Simulation summary

hydroxylated m-ZrO2(-111) at a bridging OH coverage of 4.5 nm⁻², Ru atom (bonded to 8 C) of intact adsorbed RuCpEt(CO)2, at a coverage of 0.75/nm² by r2SCAN+rVV10 -> shortest bond length Ru-C 1.83 Å, longest bond length Ru-C 2.29 Å, height above the adsorbate-free surface's top heavy atom 2.7 Å